Simulation summary

IrCoNi2Al4 in R-3m, neutral Co-on-Ni antisite, 32-atom cell, from the pure elements | hybrid DFT (HSE06) (remark: doubtful: it includes the strain energy of another functional's geometry) | energy of formation 0.1 eV
SrRh6Ge3Si in P-6m2, neutral germanium-site vacancy (V_{Ge}), 33-atom supercell, referenced to the pure elements | DFT-PBEsol | energy of formation 3.8 eV
Y2ZrO5 in C2/c, neutral yttrium-site vacancy (V_{Y}), 32-atom supercell, referenced to the pure elements | AM05 (remark: doubtful: it includes the strain energy of another functional's geometry) | energy of formation 13.2 eV
MgCd5S6 in P3m1, neutral cadmium-site vacancy (V_{Cd}) (site 5 of 5), 48-atom supercell, referenced to the pure elements | DFT-PBEsol | energy of formation 4.2 eV
SnSi3C2Ge2 in Fmm2, neutral silicon interstitial (Si_{i}), 32-atom supercell, referenced to the pure elements | DFT (r2SCAN) (remark: doubtful: the cells may differ in a second way, such as a distortion that only some of them made, so their differences needn't come from the stated change) | energy of formation 2.2 eV
Mg3Zn5O8 in R3m, neutral oxygen-site vacancy (V_{O}) (site 3 of 8), 48-atom supercell, referenced to the pure elements | optB86b-vdW (remark: doubtful: it includes the strain energy of another functional's geometry) | energy of formation 6.6 eV
LaAuBi in P63/mmc, neutral bismuth-site vacancy (V_{Bi}), 36-atom supercell, referenced to the pure elements | r2SCAN+rVV10 (remark: doubtful: it includes the strain energy of another functional's geometry) | energy of formation 2.9 eV
Ga6PAs4Sb in Cm, neutral gallium-site vacancy (V_{Ga}) (site 1 of 6), 36-atom supercell, referenced to the pure elements | hybrid DFT (HSE06) (remark: doubtful: it includes the strain energy of another functional's geometry) | energy of formation 3.2 eV
Ca2HgBr6 in C2/m, neutral Br vacancy (next to 1 Ca and 2 Hg), 27-atom cell, from the pure elements | vdW-DF3-opt2 | energy of formation 2.4 eV
Hf3Zr3C4N2 in P-3m1, neutral hafnium-site vacancy (V_{Hf}) (next to 6 C), 36-atom supercell, referenced to the pure elements | r2SCAN+D3(BJ)-ATM | energy of formation 8.3 eV
YSc4 in I4/mmm, neutral Sc vacancy (next to 12 Sc), 25-atom cell, Y-rich | DFT (r2SCAN) | energy of formation 2.0 eV
MgPd4As2 in P1, neutral arsenic-site vacancy (V_{As}) (site 4 of 4), 28-atom supercell, referenced to the pure elements | vdW-DF3-opt1 (remark: doubtful: it includes the strain energy of another functional's geometry) | energy of formation 1.2 eV
HfZr5C5 in P-1, neutral N interstitial, 33-atom cell, from the pure elements | r2SCAN-L (remark: doubtful: it includes the strain energy of another functional's geometry) | energy of formation -4.5 eV
Ag2HgSiSe2Te2 in C2, neutral copper in an interstitial position (Cu_{i}), 32-atom supercell, referenced to the pure elements | vdW-DF-cx (remark: doubtful: it includes the strain energy of another functional's geometry) | energy of formation 0.8 eV
Ba5Ag2Sn in Fmmm, neutral barium-site vacancy (V_{Ba}) (site 1 of 3), 32-atom supercell, referenced to the pure elements | DFT-PBEsol | energy of formation 0.8 eV
Sr4GeTeI2 in P2/m, neutral germanium antisite on the iodine site (Ge_{I}) (site 1 of 2), 32-atom supercell, referenced to the pure elements | r2SCAN+D3(BJ) | energy of formation 3.6 eV